Calculations on C$_{24}$H$_{15}$PF$_{6}$O$_{8}$S$_{8}$ [P-1] with DFT-LDA yield a formation energy per atom of -0.57 eV/atom. Calculations on Fe$_{6}$BSi$_{2}$ [P-62m] with SOGGA yield a formation energy per atom of -0.46 eV/atom. With DFT (PBEsol), we obtain for LiZnInSe$_{3}$ [Cm] a formation energy per atom of -0.77 eV/atom. Calculations on Sr3Mg2As4 [C2/m] with DFT-LDA (remark: doubtful: it includes the strain energy of another functional's geometry) yield a formation energy per atom of -1.06 eV/atom. With DFT (PBEsol), we obtain for Au$_{2}$ZnIn$_{3}$ [Pn-3m] a formation energy per atom of -0.19 eV/atom. With HSE06 hybrid DFT, we obtain for CdGa$_{2}$ [I4/mmm] (remark: doubtful: it relaxed to a cell whose proportions differ from the given one's by over 8%) a formation energy per atom of 0.08 eV/atom. With optB88-vdW, we obtain for Ba$_{2}$HgMoO$_{6}$ [I4/m] (remark: doubtful: it includes the strain energy of another functional's geometry) a formation energy per atom of -2.52 eV/atom. Calculations on CsVCl$_{6}$ [C2/m] with HSE06 hybrid DFT yield a formation energy per atom of -1.34 eV/atom. With DFT (PBEsol), we obtain for MgHg7S5Se3 [P3m1] a formation energy per atom of -0.31 eV/atom. With DFT (PBEsol), we obtain for Cs3RhH6 [Fm-3m] a formation energy per atom of -0.36 eV/atom. With r2SCAN meta-GGA, we obtain for Sn$_{2}$Si$_{2}$CGe$_{3}$ [Cmm2] a formation energy per atom of 0.33 eV/atom. Calculations on ordered Ga$_{0.8}$Al$_{0.2}$As$_{0.2}$P$_{0.8}$ [Imm2] with r2SCAN meta-GGA yield a formation energy per atom of -0.55 eV/atom.